First-principles data

With r²SCAN+rVV10, we obtain for Ba2SrSnN (P4/mmm) a N NQCC (absolute value) of 1.35 MHz and a highest nuclear quadrupole resonance frequency of nitrogen of 1.18 MHz.
Calculations on MoNi5Pt6 (Cmmm) with r²SCAN yield a V/N of 13.4 A^3/atom.